Simulation summary

amorphous Al2O3 with 7.2×10¹⁴ OH/cm², reaction [C8H17S]* + MoO2Cl2 → Cl* + [C8H17S]MoO2Cl at a full inhibitor layer of 1-octanethiol (bound by OctSH + OH* → C8H17S* + H2O; 4.5 per nm²), less one molecule per cell,, cell footprint 1.11 nm², gas pressure set to 10 Pa by transition-state theory on HSE06-D3(BJ)//r2SCAN+rVV10 (remark: not checked against measurements; from a constrained structure, not a true saddle; one patch of a glass that a learned potential made; the slab has a lower form; the true top may be higher; with estimated vibrations) => Arrhenius parameter Ea for the rate constant from the adsorbed state at 400 °C 0.69 eV, log10 of the first-order rate constant for reaction of the adsorbed species, in s⁻¹, at 400 °C 8.0, log10 of the backward rate constant (s⁻¹) at 400 °C 10.1, log10 of the reaction probability per surface collision at 400 °C -1.0
clean (100)-oriented TiN surface, reaction WCl5 → WCl4* + Cl* at a full inhibitor layer of acetylacetone (enol) (bound by Hacac → C5H7O2* + ½ H2; 3.4 per nm²), less one molecule per cell,, cell footprint 1.78 nm², gas pressure set to 10 Pa by transition-state theory on rev-vdW-DF2//r2SCAN+rVV10 (remark: not checked against measurements; from a constrained structure, not a true saddle; with estimated vibrations) => Arrhenius parameter Ea for the rate constant from the adsorbed state at 400 °C 0.08 eV, log10 of the first-order rate constant for reaction of the adsorbed species, in s⁻¹, at 400 °C 12.6, log10 of the reaction probability per surface collision at 400 °C 0.0
pristine W(110), reaction EtI → C2H5* + I* (EtI = iodoethane), cell footprint 1.13 nm², gas pressure set to 10 Pa by transition-state theory on r2SCAN+rVV10 (remark: this method missed its lab check on sticking probabilities; with estimated vibrations) => Arrhenius parameter Ea for the rate constant from the adsorbed state at 250 °C 0.16 eV, log10 of the attempt frequency for reaction from the adsorbed state in s⁻¹ at 250 °C 13.6, log10 of the first-order rate constant for reaction of the adsorbed species, in s⁻¹, at 250 °C 12.1, log10 of the backward rate constant (s⁻¹) at 250 °C -9.3, log10 of the reaction probability per surface collision at 250 °C 0.0
pristine Ru(0001), reaction Hf(NMe2)4 → C8H23HfN4* + H* (by C-H scission; Hf(NMe2)4 = tetrakis(dimethylamido)hafnium) at a full inhibitor layer of 3-hexyne (bound by hexyne → C6H9* + ½ H2; 3.2 per nm²), cell footprint 1.57 nm², gas pressure set to 10 Pa by transition-state theory on rev-vdW-DF2//r2SCAN+rVV10 (remark: not checked against measurements; with estimated vibrations) => Arrhenius parameter Ea for the rate constant from the adsorbed state at 250 °C 1.79 eV, log10 of the first-order rate constant for reaction of the adsorbed species, in s⁻¹, at 250 °C -8.7, log10 of the reaction probability per surface collision at 250 °C -21.7
amorphous HfO2 with 6.7×10¹⁴ OH/cm², reaction O-H* + Ru(EtCp)2 → O-Ru(EtCp)* + EtCpH (Ru(EtCp)2 = bis(ethylcyclopentadienyl)ruthenium) at a full inhibitor layer of 3-hexyne (bound by hexyne + H* → C6H11*; 2.5 per nm²), less one molecule per cell,, cell footprint 1.19 nm², gas pressure set to 10 Pa by transition-state theory on rev-vdW-DF2//r2SCAN+rVV10 (remark: not checked against measurements; crowded by its periodic images; from a constrained structure, not a true saddle; one patch of a glass that a learned potential made; with estimated vibrations) => Arrhenius parameter Ea for the rate constant from the adsorbed state at 250 °C 2.31 eV, log10 of the first-order rate constant for reaction of the adsorbed species, in s⁻¹, at 250 °C -9.8
Si(100)-(2×1), with one H on each dimer atom, reaction Si-H* + Mo(NMe2)4 → Si-Mo(NMe2)3* + HNMe2 (Mo(NMe2)4 = tetrakis(dimethylamido)molybdenum), 1.18 nm² cell, gas at 10 Pa by transition-state theory on HSE06-D3(BJ)//r2SCAN+rVV10 (remark: r2SCAN+rVV10 missed its lab check on sticking probabilities; a higher saddle may lie on the way; an electron probably moves on adsorption) => Arrhenius parameter Ea for the rate constant from the adsorbed state at 250 °C 0.64 eV, log10 of the first-order rate constant for reaction of the adsorbed species, in s⁻¹, at 250 °C 7.1
amorphous SiO2 with 4.1×10¹⁴ OH/cm², reaction O-H* + MoCl5 → O-MoCl4* + HCl at a full inhibitor layer of butyl(dimethylamino)dimethylsilane (bound by SiMe2(nBu)(NMe2) + H* → SiC6H15* + C2H7N; 2.1 per nm²), less one molecule per cell,, cell footprint 1.45 nm², gas pressure set to 10 Pa by transition-state theory on r2SCAN+rVV10 (remark: not checked against measurements; one patch of a glass that a learned potential made; the slab has a lower form; with estimated vibrations) => Arrhenius parameter Ea for the rate constant from the adsorbed state at 400 °C 0.53 eV, log10 of the attempt frequency for reaction from the adsorbed state in s⁻¹ at 400 °C 11.6, log10 of the first-order rate constant for reaction of the adsorbed species, in s⁻¹, at 400 °C 7.6, log10 of the backward rate constant (s⁻¹) at 400 °C 6.6, Arrhenius desorption energy E_des of the gaseous product, T = 400 °C 0.25 eV, log10 A (s⁻¹) for desorption of the gaseous product at 400 °C 14.3
amorphous Si3N4 with 4.3 NH2 and 4.3 NH per nm², reaction [C4H7O2]* + Mo(CO)6 → [C4H7O2]Mo(CO)5* + CO at a full inhibitor layer of butanoic acid (bound by nPrCOOH + NH2* → C4H7O2* + NH3; 4.3 per nm²), 1.16 nm² cell, gas at 10 Pa by transition-state theory on rev-vdW-DF2//r2SCAN+rVV10 (remark: not checked against measurements; its edge-sharing tetrahedra may be unusually reactive; one patch of a glass that a learned potential made; the slab has a lower form; with estimated vibrations) => Arrhenius parameter Ea for the rate constant from the adsorbed state at 250 °C 1.42 eV, log10 of the first-order rate constant for reaction of the adsorbed species, in s⁻¹, at 250 °C -1.4, log10 of the backward rate constant (s⁻¹) at 250 °C 7.4, log10 of the reaction probability per surface collision at 250 °C -15.2